## Au₂Cu₂SnBi intermetallic (I4mm)
HSE06 results
cell volume per atom: 19.3 Å^3/atom

## Ba₂HgO₂Br₂ (C2/m), uniaxially strained by +1.2% along [001]
SevenNet-l3i5+D3(BJ) (machine-learned potential) results
cell volume per atom: 26.9 Å^3/atom

## TaIr₂ intermetallic (Cmcm)
PET-OMat-S (machine-learned potential) results
cell volume per atom: 15.6 Å^3/atom

## Na₂InScSeS₃ (Pm)
MACE-MPA-0 (machine-learned potential) results
cell volume per atom: 21.9 Å^3/atom

## Hf₂Ta₂CN₃ (P3m1)
PBEsol results
cell volume per atom: 11.1 Å^3/atom

## Zr2TaNb5S12 (P1)
LC-ωPBE results
cell volume per atom: 21.1 Å^3/atom

## AgTaWMo (Cmm2)
PET-OMat-S (machine-learned potential) results
cell volume per atom: 16.8 Å^3/atom

## Zr4TiCu (P4/mmm)
optB88-vdW results
cell volume per atom: 20.1 Å^3/atom

## As₄Se₃SCl₄ (Cm)
SevenNet-0+D3(BJ) (machine-learned potential) results
cell volume per atom: 24.0 Å^3/atom

## Ru3Ni (P-6m2)
PBEsol results
cell volume per atom: 12.7 Å^3/atom

## cadmium iron silicide (Cd₂Fe₃Si) (R3̄m)
r²SCAN results
cell volume per atom: 14.7 Å^3/atom

## Ta₄Nb₄MnFe intermetallic (Cmmm), uniaxially strained by +2.4% along [010]
PBEsol results
cell volume per atom: 16.2 Å^3/atom